Task: estimate the DFT (PBEsol) result for Sn at the vanadium position (Sn_V) (site 2 of 2) in YInV₂O₈ [I-4m2] (1 in every 6 substituted) (remark: doubtful: the moment doesn't fit the electron count, so bands are partly filled on this k-mesh).
Answer: net spin moment of the cell 0.788 μB and largest spin moment on one atom 0.098 μB

Q: What does HSE06+D3(BJ) give for V substituting for Ta (site 1 of 2) in 4Hb-TaS2 [P63/mmc] (1 in 12) (remark: doubtful: it includes the strain energy of another functional's geometry)?
A: The substitution energy is -0.21 eV.

Q: What does hybrid DFT (HSE06) give for a (110)-oriented surface of Hf₄CoAg [P4/mmm] (film thickness 8.9 Å) (remark: doubtful)?
A: The work function is 3.95 eV.

Q: What does DFT (r2SCAN) give for Ba2NiF6 [P-3m1]?
A: The volume is 14.3 Å³/atom.

Task: estimate the DFT (PBEsol) result for Fe substituting for Si in Cu2HgSiSe4 [Pmn21] (1 in 4).
Answer: substitution energy 1.09 eV

Q: What does DFT (PBEsol) give for Nb at the In position (Nb_In) in cubic indium mononitride (1 in every 16 substituted) (remark: doubtful)?
A: The net spin moment of the cell is 0.406 μB and the largest spin moment on one atom is 0.029 μB.

Q: What does DFT (LDA) give for MgScNi [P4/mmm] (remark: doubtful: it includes the strain energy of another functional's geometry)?
A: The formation energy is -0.20 eV/atom.

Q: What does DFT (LDA) give for a (11-20)-oriented surface of CsHSe [R3m] (film thickness 14.0 Å)?
A: The electron affinity is 1.69 eV.

Task: estimate the DFT (PBEsol) result for Ti at the Ta position (Ti_Ta) in TaMn₂Ga [P4/mmm] (1 in every 8 substituted).
Answer: density of states within about 0.4 eV of the Fermi level 0.689 states/eV per atom, spin polarisation near the Fermi level -57.62 %, net spin moment of the cell 17.51 μB and largest spin moment on one atom 1.354 μB

Q: What does DFT (PBEsol) give for Lu at the Sc position (Lu_Sc) in Sc₂IrNi₃ [R-3m] (1 in every 8 substituted)?
A: The substitution energy is 0.08 eV.

Task: estimate the vdW-DF-cx result for a (110)-oriented surface of ScZrIrAg [F-43m] (film thickness 9.3 Å).
Answer: work function 3.96 eV

Q: What does DFT (PBEsol) give for TlFeBr₃ [Pnma]?
A: The lattice constant a is 9.120 Å, the lattice constant b is 3.798 Å, the lattice constant c is 15.07 Å, the density is 6.360 g/cm³, the mean distance to the nearest neighbour is 2.697 Å and the shortest distance between two atoms is 2.527 Å.

Task: estimate the DFT (PBEsol) result for the (100) surface of In5P2AsSb2 [Imm2] (6.5 Å film).
Answer: electron affinity 4.55 eV

Q: What does hybrid DFT (HSE06) give for YCuP [I4₁md]?
A: The density of states within about 0.4 eV of the Fermi level is 0.326 states/eV per atom.

Q: What does PET-OMat-S+D3(BJ) (machine-learned potential) give for Ag₃TaSSe₃ [R3m]?
A: The bulk modulus is 25 GPa.

Task: estimate the DFT (LDA) result for a (110)-oriented surface of SrH₄N₂ [I4₁/amd] (film thickness 9.6 Å).
Answer: ionization energy 4.21 eV

Task: estimate the hybrid DFT (HSE06) result for As substituting for Se (site 2 of 4) in TaWSe2Te2 [P3m1] (1 in 12).
Answer: density of states within about 0.4 eV of the Fermi level 0.322 states/eV per atom

Q: What does hybrid DFT (HSE06) give for a (110)-oriented surface of BaCaZn [I4mm] (film thickness 13.6 Å) (remark: doubtful: it includes the strain energy of another functional's geometry)?
A: The surface energy is 0.40 J/m2.

Task: estimate the hybrid DFT (HSE06) result for a (100)-oriented surface of LuBiO₄ [P2₁/c] (film thickness 7.6 Å).
Answer: calculated smallest direct gap 1.958 eV

Task: estimate the DFT (r2SCAN) result for Y at the Sc position (Y_Sc) (site 1 of 3) in Sc₃MnS₆ [R3] (1 in every 9 substituted).
Answer: substitution energy -0.37 eV

Task: estimate the SevenNet-l3i5 (machine-learned potential) result for TaNbO₅ [P2₁/m].
Answer: volume 14.4 Å³/atom

Task: estimate the PET-OMat-S (machine-learned potential) result for Rb₄Al₃InGa₂ [Imm2].
Answer: shear modulus (Hill average) 12.55 GPa, Young's modulus (Hill average) 30.41 GPa, highest zone-centre vibration of the computed cell 370.6 cm⁻¹, energy of mixing from Rb4Al5In and Rb4InGa5 in the Imm2 structure -16.98 meV/atom, Poisson's ratio (Hill average) 0.212 and longitudinal speed of sound in a polycrystal 3.176 km/s

Task: estimate the LDA+U result for Ta substituting for Cr (site 3 of 3) in Ba5Cr5O14 [P-3m1] (1 in 5) (remark: not the ground state).
Answer: net spin moment of the cell 11 μB and largest spin moment on one atom 2.886 μB

Task: estimate the HISS result for HfTi3C2N2 [P4mm].
Answer: density of states within about 0.2 eV of the Fermi level 0.202 states/eV per atom

Q: What does BEEF-vdW give for a (0001)-oriented surface of PdCu₃ [P6₃/mmc] (film thickness 8.4 Å) (remark: doubtful: it includes the strain energy of another functional's geometry)?
A: The surface energy is 1.26 J/m2.

Task: estimate the vdW-DF2 result for a neutral O vacancy (V_O) (6-fold site) in cesium metazirconate (Cs₂ZrO₃) [Cmcm] (vs. pure elements, 36 atoms/cell) (remark: doubtful: it includes the strain energy of another functional's geometry).
Answer: formation energy 6.80 eV

Q: What does PBEsol+DMFT give for Sc₄TiIr₅ [P4/mmm]?
A: The calculated band gap is 0.00 eV.

Q: What does HSE06+D3(BJ) give for a neutral S-on-Te antisite (S_Te) (site 2 of 3) in Nb₂W₂S₅Te₃ [P3m1] (supercell of 36 atoms)?
A: The density of states within about 0.4 eV of the Fermi level is 0.353 states/eV per atom.

Task: estimate the hybrid DFT (HSE06) result for a neutral Ga vacancy (next to 2 Co and 3 Ga) in LaCoGa6 [P4/mmm] (32-atom cell).
Answer: density of states within about 0.4 eV of the Fermi level 0.324 states/eV per atom

Q: What does PET-MAD-S 1.6 (machine-learned potential) give for RaAg₂SnS₄ [I222]?
A: The shear modulus (Hill average) is 12.99 GPa, the Young's modulus (Hill average) is 34.60 GPa, the Poisson's ratio (Hill average) is 0.332, the longitudinal speed of sound in a polycrystal is 3.105 km/s, the transverse speed of sound in a polycrystal is 1.558 km/s and the elastic Debye temperature is 174.1 K.

Task: estimate the DFT (PBEsol) result for Sc₈CdAg₃ [C2/m].
Answer: formation energy -0.15 eV/atom

Q: What does hybrid DFT (HSE06) give for a (110)-oriented surface of beta-cobalt(II) pyroarsenate [C2/m] (film thickness 14.9 Å)?
A: The mean distance to the nearest neighbour is 1.745 Å, the distance between the film's outermost nuclei is 14.64 Å and the shortest distance between two atoms is 1.662 Å.